First-principles data

compound  case  theory  remark  result
bare Mo(110)  reaction SiH2(NEt2)2 → SiH(NEt2)2* + H* (SiH2(NEt2)2 = bis(diethylamino)silane) at a full inhibitor layer of (dimethylamino)trimethylsilane (bound by SiMe3(NMe2) → SiC5H14N* + ½ H2; 2.0 per nm²), less one molecule per cell,, 1.54 nm² cell, gas at 10 Pa  transition-state theory on rev-vdW-DF2//r2SCAN+rVV10  not checked against measurements; with estimated vibrations  Arrhenius activation energy of the reaction from the adsorbed state (250 °C) 0.13 eV; log10 of the rate constant of the reaction from the adsorbed state in s⁻¹ (250 °C) 11.8; log10 of the reverse rate constant in s⁻¹ (250 °C) 9.5; log10 of the reaction probability per collision (250 °C) 0.0
H loss from adsorbed NH3 to give NH2* and H* on Rh(111) after preadsorption of 1.9 C5H5 per nm²  cell cross-section 1.57 nm^2  harmonic transition-state theory on RPBE//rev-vdW-DF2  -  log10 of the forward rate constant in s⁻¹ (200 °C) 0.9; log10 of the forward rate constant in s⁻¹ (300 °C) 3.0; log10 of the forward rate constant in s⁻¹ (400 °C) 4.5; log10 of the backward rate constant in s⁻¹ (300 °C, per site at unit coverages) 4.6; log10 of the reaction probability per collision from the gas (300 °C, if the layer doesn't block it) -10.6
pristine Cu(111)  bis(ethylcyclopentadienyl)ruthenium adsorbed on a full inhibitor layer of methanesulfonic acid (bound by MeSO3H → CH3SO3* + ½ H2; 5.4 per nm²), less one molecule per cell,, simulation cell cross-section 1.48 nm²  optB88-vdW//r2SCAN+rVV10  not checked against measurements; the reference layer relaxed to a lower form  molecular adsorption energy (negative if bound) -1.01 eV
4L MoS2 (AbA/BcB/CaC/AbA)  anions in capital letters, lowest plane first, field D/ε0 applied along the stacking axis, positive bottom to top, atoms not allowed to move, steps give the vacuum over the slab relative to that under it, omitting the drop the field alone would produce  rev-vdW-DF2  not checked against measurements  electrostatic potential step at 2 V/nm 4000.2 mV